CdZnCo2F8 [Cmmm, #65] (at 300 K) was studied in r2SCAN+U, where its lattice thermal conductivity κ_L of an individual 100 nm crystallite along the a axis equals 2.9 W/mK, its phonon thermal conductivity in the b direction inside one 100 nm grain equals 3.2 W/mK and its lattice thermal conductivity κ_L of an individual 100 nm crystallite along the c axis equals 4.3 W/mK.